Simulation summary

monoclinic HfO2, Co at the Hf position, defect conc. 1E20/cm3, q = -2, 3 unpaired e⁻, excl. free-carrier scattering
functional: r²SCAN + T-matrix and Boltzmann transport
remark: this method missed its lab check on dopants that give free carriers; leaves out scattering by the defect's spin or reorientation; the host's anharmonic force constants fit less well than usual
mode-averaged phonon scattering rate at 1.5 THz due solely to defect-induced mass disorder: 0.48 ns⁻¹
mode-averaged phonon scattering rate at 2 THz due solely to defect-induced mass disorder: 1.5 ns⁻¹
mode-averaged phonon scattering rate at 3 THz due solely to defect-induced mass disorder: 9.6 ns⁻¹
mode-averaged phonon scattering rate at 4 THz due solely to defect-induced mass disorder: 33 ns⁻¹
mode-averaged phonon scattering rate at 6 THz due solely to defect-induced mass disorder: 47 ns⁻¹
mode-averaged phonon scattering rate at 8 THz due solely to defect-induced mass disorder: 34 ns⁻¹

reaction Cu(hfac)(vtms)* → Cu(vtms)* + hfac* on Al-terminated θ-CuAl2(001) precovered with 13.7 H per nm², 1.83 nm² cell, hfac: hexafluoroacetylacetonate, vtms: vinyltrimethylsilane, SiC5H12
functional: harmonic transition-state theory on r²SCAN+rVV10//rev-vdW-DF2
remark: the same calculation in rev-vdW-DF2 missed its lab check on clean surfaces' barriers; the surface itself rearranges; the layer rearranges into a higher form than its reference, and a lower one may exist; may include a further rebuilding of the surface; may be too fast, as any rise to the separated fragments isn't counted
log10 of the unblocked reaction probability per gas-surface encounter at 300 °C (no blocking by the layer): 0.0

amorphous In-Ga-Zn oxide (In:Ga:Zn = 1:3:6), O atom (of a hydroxyl; neighbours Zn at 1.95 Å (which has 3 O), Zn at 2.00 Å (4 O), Zn at 2.22 Å (5 O); H at 0.976 Å; 0.98 Å from the defect) at interstitial H (charge -1; as a hydroxyl; nearest metals Zn at 2.4 Å, Ga at 2.4 Å, Zn at 2.5 Å, Zn at 2.6 Å and Ga at 2.6 Å)
functional: r²SCAN ΔSCF
remark: a learned potential made the glass; metals trap two of the electrons, and in HSE06 such forms are almost never as stable as charge +1; includes a lasting rearrangement of the glass; without the cell's charged background, about 0.2 eV higher per unit of positive charge
oxygen 1s core-level binding energy minus its mean value in the film without defects: 0.57 eV

thermal atomic layer deposition of ZrSi2 on Si-terminated ZrSi2(021) (cell setting c < a < b) using ZrCl4 followed by SiH4 and then H2, doses: 10 Pa for 2 s then 100 Pa for 10 s then 100 Pa for 10 s, with 5 s purges
functional: a mean-field microkinetic model on r²SCAN+rVV10//rev-vdW-DF2 (worse than guessing on published processes)
remark: this model missed its lab check; some by-products' volatility is assumed; no growth of ZrSi2; that may be false, as this functional puts deposition too far uphill; not yet steady
net growth per cycle (GPC) of Si at 100 °C: 0.00 atoms/nm²
net growth per cycle (GPC) of Zr at 100 °C: 0.00 atoms/nm²

(101) face of α-cristobalite (SiO2) bearing 4.9 single silanols (≡Si–OH) per square nanometre, reaction O-H* + SiMe3(NHSiMe3) + MeNH2 → O-SiMe3* + SiMe3(NH2) + MeNH2 (first ligand exchange), 1.63 nm² supercell
functional: HSE06-D3(BJ)//r²SCAN+rVV10
remark: r2SCAN+rVV10 missed its lab check on barriers; a higher saddle may lie on the way; a lower path may exist; the saddle covers only a later part of the step
ΔE‡ relative to the adsorbed reactants: 0.90 eV
E_TS relative to the separated reactants: -0.91 eV
overall ΔE‡ including the desorption step (greatest rise from any state to any that follows it): 1.02 eV

Sn_Ti substitutional defect at the (113) twin boundary in C54-type TiSi2, 1 solute atom per 0.72 nm², axes chosen with a < b < c
functional: GGA-PBEsol
remark: not checked against measurements; the fracture surfaces are metastable
Rice-Wang strengthening energy per solute atom (positive = strengthening, negative = embrittling), solute left at its as-cleaved site: -1.79 eV

reaction Ru(C6H6)(chd)* → Ru(C6H6)* + chd* on Ru(10-15) precovered with 5.9 NH per nm², 1.69 nm² cell, chd: 1,3-cyclohexadiene
functional: harmonic transition-state theory on RPBE//rev-vdW-DF2
remark: the barrier may be far too high, as the path may not begin at the reactant's lowest pose; the layer rearranges into a higher form than its reference, and a lower one may exist; the search may have missed a lower arrangement of the layer; DFT didn't follow the whole path; may be too fast, as any rise to the separated fragments isn't counted
log10 of the unblocked reaction probability per gas-surface encounter at 300 °C (no blocking by the layer): -23.6

splitting of Ta(CH3)3Cl2* into Ta(CH3)2Cl2* and CH3* on the silicon-terminated (10-12) face of TaSi2 already carrying 13.8 adsorbed hydrogen atoms per square nanometer, surface cell area 1.53 nm²
functional: RPBE//rev-vdW-DF2
remark: the surface itself rearranges
transition-state energy referenced to the vapor-phase reactant: 1.73 eV

WS2 (space group P63/mmc), 2H, (10-10)[-12-10] shear, all other stress components relaxed
functional: r²SCAN+rVV10
remark: past the first instability in r2SCAN+rVV10
smallest tungsten–sulfur separation at maximum stress between atoms that were neighbours at zero strain: 2.33 angstrom
length of the longest original W–S bond at the stress maximum: 2.49 angstrom

β-Ga2O3 (space group C2/m), Be on Ga's site next to Fe on Ga's site, charge 0, at a 6-fold site of Ga and a 4-fold site of Ga, C1 symmetry
functional: HSE06 at r²SCAN's lattice
⟨d(Be–O)⟩ over 3 O neighbors of the defect Be: 1.588 angstrom

amorphous In-Ga-Zn oxide (In:Ga:Zn = 4:2:3), O atom (bonded to 1 In, 1 Ga and 2 Zn; to 1 In, 1 Ga and 1 Zn without the defect; 2.94 Å from the defect) at an O vacancy with one H 2.2 Å away (charge -1; as H on metal; the missing O was bonded to 2 In and 2 Ga; the metals nearest to the vacant site are In at 1.5 Å, Zn at 1.7 Å, In at 2.3 Å, Ga at 2.8 Å and Ga at 3.7 Å)
functional: r²SCAN
remark: not checked against measurements; a learned potential made the glass; metals trap two of the electrons, and in HSE06 such forms are almost never as stable as charge +1; without the cell's charged background, about 0.2 eV higher per unit of positive charge; with the core hole its sign may differ
ΔE_B(O 1s, initial state) with respect to the pristine-film O average: 0.05 eV
defect-induced initial-state shift in the O 1s binding energy of the same atom: 0.33 eV

InSb (space group F-43m), under (111)[-1-12] shear, all other stress components relaxed
functional: r²SCAN
shear stress (true) at 1.4% applied shear strain: 0.25 GPa
shear stress (true) at 3.5% applied shear strain: 0.66 GPa
shear stress (true) at 7% applied shear strain: 1.38 GPa
shear stress (true) at 10.5% applied shear strain: 2.13 GPa
shear stress (true) at 14% applied shear strain: 2.86 GPa
shear stress (true) at 17.5% applied shear strain: 3.56 GPa

MoSi2 (space group I4/mmm), brittle cleavage along a (001) sheet of Nb solutes occupying Mo lattice sites, C11b structure, Nb sheet of 2.44 nm⁻² or 1 per 4 primitive surface cells, uncharged cell, fracture plane between atomic layers spaced 1.33 Å, Si outermost on each face
functional: RPBE on rescaled r²SCAN geometries
remark: not checked against measurements
segregation energy per Nb atom from the bulk to the relaxed fracture surface (negative for an embrittler): -0.35 eV
relative change in relaxed work of separation with respect to the pure crystal: -3.1 %
Griffith work of fracture after relaxation (both fracture surfaces together): 4.21 J/m²

CH3CH2OH* dissociation to CH3CH2O* + H* on CH2CHCH2/Ir(111) with 2.9 CH2CHCH2 species/nm², surface cell area 1.03 nm²
functional: rev-vdW-DF2
transition-state O–H bond length for the bond being broken: 1.43 angstrom
magnitude of the TS imaginary frequency with the slab atoms held fixed: 930 cm^-1
Q_ads^TS (Bader, net): -0.23 e
ZPE(TS) − ZPE(reactant state): -0.18 eV

a-In–Ga–Zn–O with cation ratio In:Ga:Zn = 2:3:1, O atom (bonded to 2 Ga and 1 Zn; 2.48 Å from the defect) at interstitial H (charge -1; as H on metal; nearest metals Ga at 1.7 Å, In at 2.2 Å, Ga at 2.8 Å, Zn at 2.9 Å and In at 3.0 Å)
functional: LAK on r²SCAN geometries
remark: such values missed their lab check; a learned potential made the glass; usually not the lowest form at this charge; includes a lasting rearrangement of the glass
nuclear quadrupole coupling constant C_Q of ¹⁷O: 4.61 MHz

gaseous Si(NiPr2), name: (diisopropylamido)silicon
functional: G0W0@ωB97X-D3(BJ)//ωB97X-D3(BJ)
remark: not checked against measurements
binding energy of occupied level 7 counted down from the HOMO, degenerate levels counted once: 12.4 eV
binding energy of occupied level 8 counted down from the HOMO, degenerate levels counted once: 13.0 eV
binding energy of occupied level 9 counted down from the HOMO, degenerate levels counted once: 13.8 eV
binding energy of occupied level 10 counted down from the HOMO, degenerate levels counted once: 14.1 eV
binding energy of occupied level 11 counted down from the HOMO, degenerate levels counted once: 14.3 eV
binding energy of occupied level 12 counted down from the HOMO, degenerate levels counted once: 15.1 eV

amorphous Si3N4 slab bearing 4.3 NH2 and 4.3 NH per square nanometer of surface, band of the antisymmetric Si-N stretch of N bonded to Hf and three Si (the lower in wavenumber of 2 such; one mode per cell) at the reacting site after the step N-H* + HfCl4 → N-HfCl3* + HCl, cell area 1.2 nm²
functional: GGA-PBEsol
remark: one small patch, and a learned potential made the glass; the product may have lower forms
mean length of the bonds involved in the stretch: 1.792 angstrom

wurtzite AlN (space group P63mc), B at the Al position adjacent to Ca at the Al position, charge +1, C1 symmetry, local vibrational mode: the highest of 2, mainly a stretch of N-B
functional: r²SCAN
proportion of the vibrational mode's kinetic energy localised on the boron of the defect: 0.60
fractional contribution to the kinetic energy of the mode from one nitrogen atom located 1.45 Å from the defect boron: 0.35
vibration angle of the defect's B atom with respect to the c-axis: 10 deg

Si (001) (2×1 phase, H-capped elsewhere), band of the Si-H stretch of SiH bonded to three Si (one mode per cell) at the reacting site after the step BH3(g) → BH2* + H* (at neighbouring atoms of two dimers in one row (bare Si and bare Si)), cell area 2.4 nm²
functional: GGA-PBEsol
remark: the product may have lower forms
mean length of the bonds involved in the stretch: 1.501 angstrom

H at an interstitial site in amorphous In-Si oxide (In:Si = 5:1 at. ratio), E_F at CBM, ½H2 as reference state, 155-atom structure no. 2
functional: r²SCAN
remark: a learned potential made the glass; the activation energy is too high, to judge by measurements on In-Ga-Zn oxides
E_form,min + E_mig (long-range), charge +1: -0.30 eV

protolysis reaction PtF6(g) + HN(CH3)2(g) → Pt(N(CH3)2)F5(g) + HF(g)
functional: transition-state theory with Eckart tunneling on r²SCAN-D4//ωB97X-D3(BJ)
remark: the same calculation in ωB97M-V missed its lab check on rates; in ωB97M-V at 300 °C it's limited by collisions, so only an upper bound; needs a change of spin, so may be far slower; overstated, as the saddle lies below the reactants; strong spin-orbit coupling is left out
log10 k (k in cm³ molecule⁻¹ s⁻¹, 100 °C, triplet path, high-pressure limit): -9.5
log10 k (k in cm³ molecule⁻¹ s⁻¹, 200 °C, triplet path, high-pressure limit): -9.4
log10 k (k in cm³ molecule⁻¹ s⁻¹, 300 °C, triplet path, high-pressure limit): -9.4
log10 k (k in cm³ molecule⁻¹ s⁻¹, 400 °C, triplet path, high-pressure limit): -9.3

Cl-covered Ge(111) with one Cl adsorbed on each first-layer Ge atom, recoil ejection of GeCl from the surface, single 5.81 eV recoil event, entire GeCl fragment knocked perpendicularly away from the surface, initially held by 3 Ge–Ge bonds with its Ge atom 2.16 Å lower than the highest atom, lateral cell area 1.25 nm², 0 K
functional: r²SCAN molecular dynamics
potential energy gained by the system at time 181.24 fs: 4.68 eV
potential energy gained by the system at time 221.42 fs: 4.48 eV
potential energy gained by the system at time 261.61 fs: 4.38 eV

4H-SiC (space group P63mc), Ru at an interstitial site, spin state with total moment 1 μB for defect charge +1 and 0 μB for defect charge 0, metastable form of the defect at charge +1
functional: HISS
remark: one charge is never the lowest (negative U); from an extrapolated curve; such barriers missed their lab check, and real ones can be far lower
hole capture barrier E_b (classical, CCD, initial charge state q = 0): 1.78 eV

isolated Cl adatom on clean wurtzite ZnO(10-10)
functional: rev-vdW-DF2
remark: not checked against measurements
adsorption energy relative to the free atom (negative = bound): -2.098 eV